HSE06 gives near-interface H interstitial in the o-HfO<sub>2</sub>(100)/a-SiO<sub>2</sub> stack (2.8 Å inside a-SiO<sub>2</sub> from interface 2, coordinated by 1 O (q = +1) or by 1 Hf and 1 Si (q = -1)) (remark: one site in one model; its depth differs with its charge) a total spin magnetic moment (q = -1) of 0.00 μB, a shortest interatomic distance from the H atom to a bonded neighbour, Si, charge state -1 of 1.637 Å and an atomic charge of H in the intrinsic atomic orbital basis, charge state -1 of -0.28 e. HSE06+D3(BJ) predicts that sulfur on the oxygen site near the a-HfO<sub>2</sub>/1L-MoS<sub>2</sub> interface (1.4 Å from interface 2 in a-HfO<sub>2</sub>, coordinated by 3 Hf) (remark: one site in one model) has a total spin magnetic moment (q = +1) of 1 μB, a shortest interatomic distance from the S atom to a bonded neighbour, Hf, charge state +1 of 2.673 Å, an atomic charge of S in the intrinsic atomic orbital basis, charge state +1 of -0.42 e and a highest Hirshfeld atomic spin density, on S, q = +1 of 0.52 μB. HSE06 gives interstitial H near the interface of SiO2 on Ge(001) (2.4 Å into the amorphous SiO2 from interface 2, bonded to 1 O at charge +1, bonded to 1 H at charge -1) (remark: one site in one model; its depth differs with its charge) a total spin magnetic moment (q = +1) of 0.00 μB, a shortest interatomic distance from the H atom to a bonded neighbour, O, charge state +1 of 0.975 Å and an atomic charge of H in the intrinsic atomic orbital basis, charge state +1 of 0.42 e. HSE06 predicts that a regular Si-Si bond with added 2 F near the interface of SiO2 on Si0.75Ge0.25(001) strained to Si (1.5 Å into the Si0.75Ge0.25 from interface 1) (remark: one site in one model) has a total spin magnetic moment (q = +2) of 0.00 μB. HSE06 predicts that interstitial H near the SiO<sub>2</sub>/GaN(1-100) interface (depth of 2.9 Å in amorphous SiO<sub>2</sub> from interface 2, 1 O neighbor(s) in charge state +1, 2 Ga neighbor(s) in charge state -1) (remark: one site in one model; its depth differs with its charge) has a total spin magnetic moment (q = -1) of 0.00 μB, a shortest interatomic distance from the H atom to a bonded neighbour, Ga, charge state -1 of 1.772 Å and an atomic charge of H in the intrinsic atomic orbital basis, charge state -1 of -0.21 e. HSE06 gives interstitial O near the interface of SiO2 on the polar faces of Al0.25Ga0.75N (0.3 Å into the amorphous SiO2 from interface 2, the N face, (000-1), of Al0.25Ga0.75N against SiO2, bonded to 1 Ga + 1 O + 1 Si at charge +2, bonded to 1 Ga + 1 Si at charge -2) (remark: one site in one model; its depth differs with its charge) a total spin magnetic moment (q = -1) of 1 μB, a shortest interatomic distance from the O atom to a bonded neighbour, Si, charge state -1 of 1.649 Å, an atomic charge of O in the intrinsic atomic orbital basis, charge state -1 of -0.48 e and a highest Hirshfeld atomic spin density, on O, q = -1 of 0.87 μB. HSE06 predicts that V_As defect in the interface region of Al<sub>2</sub>O<sub>3</sub> on In<sub>0.5</sub>Ga<sub>0.5</sub>As(110) (9.1 Å into the In<sub>0.5</sub>Ga<sub>0.5</sub>As from interface 2, the lower (110) face of In<sub>0.5</sub>Ga<sub>0.5</sub>As against Al<sub>2</sub>O<sub>3</sub>, site bonded to 2 Ga + 2 In) (remark: one site in one model) has a total spin magnetic moment (q = +1) of 0.00 μB and a d(In–In), shortest across the vacancy in the +1 charge state of 3.09 Å. HSE06 predicts that interstitial O near the interface of amorphous HfO2 on amorphous InGa3Zn2O8 (1.0 Å into the amorphous InGa3Zn2O8 from interface 2, bonded to 1 Hf + 1 In + 2 O at charge +2, bonded to 2 Hf + 1 In at charge -2) (remark: one site in one model; the defect moves or rebonds away from this site) has a total spin magnetic moment (q = -2) of 0.00 μB, a shortest interatomic distance from the O atom to a bonded neighbour, Hf, charge state -2 of 2.021 Å and an atomic charge of O in the intrinsic atomic orbital basis, charge state -2 of -0.88 e. HSE06 predicts that 2% biaxially compressed free-standing ML 2H-WS<sub>2</sub> containing one P_S defect (remark: such sites, shapes and spins missed their lab check) has a total spin magnetization for charge state 0 of 1 μB, a separation between the P atom and its closest neighbour, W, for q = 0 of 2.42 Å, a P Bader charge, charge state 0 of -0.49 e, a total spin magnetization for charge state -1 of 0.0 μB, a separation between the P atom and its closest neighbour, W, for q = -1 of 2.43 Å and a P Bader charge, charge state -1 of -0.54 e. HSE06 gives an Al vacancy near the interface of pseudomorphic Al0.5Ga0.5N on GaN(0001) (1.6 Å into the Al0.5Ga0.5N from interface 1, the Ga face, (0001), of GaN against Al0.5Ga0.5N, at a site bonded to 4 N) (remark: one site in one model) a total spin magnetic moment (q = -2) of 1 μB, a d(N–N), shortest across the vacancy in the -2 charge state of 3.54 Å and a highest Hirshfeld atomic spin density, on N, q = -2 of 0.75 μB. HSE06 predicts that the oxygen vacancy (V_O) close to the interface of arsenic-terminated GaAs(001) with Al<sub>2</sub>O<sub>3</sub> (located 4.7 Å into the amorphous Al<sub>2</sub>O<sub>3</sub> film from interface 1, the upper As-terminated (001) GaAs surface, bonded to 2 Al atoms) (remark: one site in one model) has a total spin magnetic moment (q = +1) of 1 μB, a d(Al–Al), shortest across the vacancy in the +1 charge state of 4.56 Å and a highest Hirshfeld atomic spin density, on Al, q = +1 of 0.60 μB. HSE06 gives substitutional Hf on an In site near the amorphous HfO<sub>2</sub>/amorphous In<sub>3</sub>GaZn<sub>2</sub>O<sub>8</sub> interface (6.6 Å from interface 1 in a-In<sub>3</sub>GaZn<sub>2</sub>O<sub>8</sub>, coordinated by 6 O) (remark: one site in one model) a total spin magnetic moment (q = +1) of 0.00 μB, a shortest interatomic distance from the Hf atom to a bonded neighbour, O, charge state +1 of 2.027 Å and an atomic charge of Hf in the intrinsic atomic orbital basis, charge state +1 of 1.65 e. HSE06 gives V_O–F complex near the a-La<sub>2</sub>O<sub>3</sub>/a-SiO<sub>2</sub> interface (1.8 angstroms inside the La<sub>2</sub>O<sub>3</sub> (amorphous) from interface 1) (remark: one site in one model) a total spin magnetic moment (q = +3) of 0.00 μB, a shortest interatomic distance from the F atom to a bonded neighbour, La, charge state +3 of 2.411 Å and an atomic charge of F in the intrinsic atomic orbital basis, charge state +3 of -0.51 e. HSE06 gives interstitial O near the interfaces of the Hf<sub>0.5</sub>Zr<sub>0.5</sub>O<sub>2</sub>/SiO<sub>2</sub>/Si(001) structure (3.3 Å into the amorphous Hf0.5Zr0.5O2 from interface 3, the second interface of SiO2 with Hf0.5Zr0.5O2, bonded to 1 Hf + 2 Zr at charge -2) (remark: one site in one model; the defect moves or rebonds away from this site) a total spin magnetic moment (q = -2) of 0.00 μB, a shortest interatomic distance from the O atom to a bonded neighbour, Zr, charge state -2 of 2.065 Å and an atomic charge of O in the intrinsic atomic orbital basis, charge state -2 of -0.78 e. HSE06 predicts that interstitial-type O defect near the boundary of non-crystalline HfO<sub>2</sub> on non-crystalline Al<sub>2</sub>O<sub>3</sub> (1.5 Å inside a-Al<sub>2</sub>O<sub>3</sub> from interface 1, coordinated by 2 O (q = +2) or by 2 Al and 1 Hf (q = -2)) (remark: one site in one model) has a total spin magnetic moment (q = -1) of 1 μB, a shortest interatomic distance from the O atom to a bonded neighbour, Al, charge state -1 of 1.818 Å, an atomic charge of O in the intrinsic atomic orbital basis, charge state -1 of -0.72 e and a highest Hirshfeld atomic spin density, on O, q = -1 of 0.54 μB. HSE06 gives indium on the phosphorus site near the Al<sub>2</sub>O<sub>3</sub>/indium-terminated InP(001) interface (4.7 Å into the InP from interface 2, the lower cation-terminated (001) face of InP against Al2O3, at a site bonded to 4 In) (remark: one site in one model) a total spin magnetic moment (q = +3) of 1 μB, a shortest interatomic distance from the In atom to a bonded neighbour, P, charge state +3 of 2.637 Å, an atomic charge of In in the intrinsic atomic orbital basis, charge state +3 of 0.15 e and a highest Hirshfeld atomic spin density, on In, q = +3 of 0.21 μB. HSE06 gives substitutional Zn on an Hf site near the amorphous HfO<sub>2</sub>/amorphous InGaZn<sub>4</sub>O<sub>7</sub> interface (1.9 Å from interface 2 in a-HfO<sub>2</sub>, coordinated by 8 O) (remark: one site in one model) a total spin magnetic moment (q = 0) of 0.00 μB, a shortest interatomic distance from the Zn atom to a bonded neighbour, O, charge state 0 of 1.965 Å and an atomic charge of Zn in the intrinsic atomic orbital basis, charge state 0 of 1.51 e. HSE06 gives an O vacancy with 2 N in place of 2 O beside it near the interface of orthorhombic Hf0.5Zr0.5O2(100) on amorphous Al2O3 (0.7 angstroms inside the Al<sub>2</sub>O<sub>3</sub> (amorphous) from interface 1) (remark: one site in one model) a total spin magnetic moment (q = 0) of 0.00 μB. HSE06 predicts that substitutional N on an O site near the amorphous Al<sub>2</sub>O<sub>3</sub>/amorphous InGa<sub>3</sub>Zn<sub>2</sub>O<sub>8</sub> interface (1.1 Å deep in the a-InGa<sub>3</sub>Zn<sub>2</sub>O<sub>8</sub> layer measured from interface 1, bonded to 2 Ga and 1 In) (remark: one site in one model) has a total spin magnetic moment (q = 0) of 1 μB, a shortest interatomic distance from the N atom to a bonded neighbour, Ga, charge state 0 of 1.919 Å, an atomic charge of N in the intrinsic atomic orbital basis, charge state 0 of -0.60 e and a highest Hirshfeld atomic spin density, on N, q = 0 of 0.78 μB. HSE06 gives interstitial-type O defect near the boundary of non-crystalline Al<sub>2</sub>O<sub>3</sub> on non-crystalline SiO<sub>2</sub> (d = 3.4 Å into a-Al<sub>2</sub>O<sub>3</sub> (interface 1), coordination 1 O + 1 Si for charge +1 and 2 Si for charge -2) (remark: one site in one model; the defect moves or rebonds away from this site) a total spin magnetic moment (q = 0) of 0.00 μB, a shortest interatomic distance from the O atom to a bonded neighbour, Si, charge state 0 of 1.557 Å and an atomic charge of O in the intrinsic atomic orbital basis, charge state 0 of -0.92 e.